Computed values

[r2SCAN+rVV10] Si5O(PO4)6 (R-3), (0001) surface (remark: may be polar): surface energy = 1.7 J/m2
[r2SCAN meta-GGA] tetragonal K₂O₁₂P₄Sr (I4̄), (100) surface plane: surface energy = 0.5 J/m2